DFT results

Within rVV10, zinc mercury sulfide (ZnHg2S3) [#1] is found to have an average distance from Zn to its 2 nearest neighbors of 2.320 Å.
manganese chromium tungsten oxide (MnCr2WO8) [#65] was studied in HSE06 hybrid DFT (remark: not the ground state; doubtful), where its calculated band gap equals 0.80 eV.
A sheet of GeTe was studied in vdW-DF3-opt2, where its IP equals 4.84 eV.
Within r2SCAN meta-GGA, magnesium copper silver iodide (MgCuAgI4) [#82] is found to have a bulk modulus of 17 GPa.
Within HSE06 hybrid DFT, MgAgCu2 intermetallic [#139] is found to have a calculated band gap of 0.00 eV.
An As dopant on a S site (AsS) (site 5 of 8) in ordered Mg0.125Cd0.5Zn0.375S [#156] (1 in 24) was studied in WC (remark: doubtful: the moment doesn't fit the electron count, so bands are partly filled on this k-mesh), where its net μ_spin per cell equals 0.749 μB and its max. atomic spin moment ms equals 0.335 μB.
Within GGA-PBEsol, a neutral Sc-on-Mo antisite in CaSc2MoO6 [R3] (40-atom cell) is found to have a net μ_spin per cell of 5 μB and a max. atomic spin moment ms of 0.924 μB.
Within HSE06 hybrid DFT, the (110) surface of Hf3Pd5 [P4/mmm] (4.8 Å film) is found to have a WF of 4.11 eV.
A Se dopant on a S site (SeS) (site 10 of 10) in tantalum tungsten sulfide (Ta2W3S10) [#1] (1 in 20) was studied in r2SCAN+D3(BJ), where its average DOS within approximately ±0.4 eV of the Fermi level equals 0.303 states/eV per atom.
Within DFT-LDA, a 2D sheet of HfS2Cl2 is found to have an electron affinity χ of 4.47 eV.
A sheet of ZrF4 [Ccce] (3 layers) was studied in DFT-LDA, where its IP equals 10.18 eV.
Within GGA-PBEsol, the neutral W vacancy (VW) (16-fold site) in W4Ni9 intermetallic [#166] (52-atom cell) is found to have an average DOS within approximately ±0.4 eV of the Fermi level of 1.207 states/eV per atom.
ordered KTa0.5Nb0.5O3 [#225] was studied in SevenNet-l3i5 (machine-learned potential), where its bulk modulus equals 179 GPa.
Neutral La on the Al site (LaAl) in calcium lanthanum aluminum nitride (Ca2LaAlN) [#123] (30-atom cell, from the pure elements) was studied in HSE06 hybrid DFT (remark: doubtful: it includes the strain energy of another functional's geometry), where its defect formation energy equals 2.43 eV.
The (100) surface plane of In3Sn intermetallic [#139] (4.7 Å film) was studied in r2SCAN meta-GGA, where its average nearest-neighbor distance equals 3.205 Å, its geometric slab thickness excluding atomic radii equals 3.677 Å and its minimum interatomic distance equals 3.180 Å.
Within SCAN+rVV10, Y3PdCu2 intermetallic [#123] is found to have an average DOS within approximately ±0.2 eV of the Fermi level of 0.675 states/eV per atom.
The (001) surface plane of zirconium cobalt germanide (ZrCoGe) [#129] (19.2 Å film) was studied in TM, where its average DOS within approximately ±0.2 eV of the Fermi level equals 0.776 states/eV per atom.
Se substituting for Te in SbGaS2Te [Cc] (1 in 6) was studied in DFT-LDA (remark: doubtful: it includes the strain energy of another functional's geometry), where its substitution energy E_sub equals -0.16 eV.
Within GGA-PBEsol, neutral C on the Al site (CAl) in hafnium tantalum aluminum carbide (Hf2TaAlC3) [#160] (28-atom cell, from the pure elements) is found to have a defect formation energy of 3.27 eV.
Zr4RuRh intermetallic [#123] was studied in GGA-PBEsol, where its bulk modulus equals 148 GPa.
Within GGA-PBEsol, Zn2CuAg [Imma] (remark: doubtful: the cell and its end members may not have kept one structure) is found to have an enthalpy of mixing ΔH_mix from the Fd-3m end members ZnAg and ZnCu of 30.40 meV atom⁻¹.
Within r2SCAN meta-GGA, the (100) surface plane of ordered NaIn0.5Ga0.5Se2 [#82] (16.8 Å film) is found to have a specific surface energy of 0.46 J/m2.
Neutral Sc on the In site (ScIn) (site 2 of 2) in ordered Sc0.125In0.375Al0.5N [#5] (32-atom cell, from the pure elements) was studied in GGA-PBEsol, where its defect formation energy equals -3.25 eV.
Within HSE06 hybrid DFT, C substituting for S in InS [Pnnm] (12.5% C) is found to have a calculated largest gap near EF of 1.442 eV and a calculated gap between the highest occupied and lowest unoccupied levels of 0.743 eV. When undoped InS (β, orthorhombic, Pnnm) is measured, the band gap is 2.07 eV (indirect).